First-principles data

crystal; symmetry; case; functional; remark; result
hexagonal GeO₂; -; (0001) slab, 7.7 Å thick; PBE; -; surface energy 0.78 J/m²
ordered MoS₁.₂₅Te₀.₅Se₀.₂₅; #6; -; r2SCAN; doubtful: it includes the strain energy of another functional's geometry; energy of mixing from Mo4S5Se3 and Mo4S5Te3 in the Pm structure -7.503 meV/atom
Ti3Nb; I4/mmm; -; PET-OMAD-S (machine-learned potential); -; volume 16.8 Å³ per atom
Fe₃Sn; -; (0001)-cut slab, ≈8 Å thick, Sn → Ge substitution at the outermost Sn sites; PW91; -; calculated band gap 0.00 eV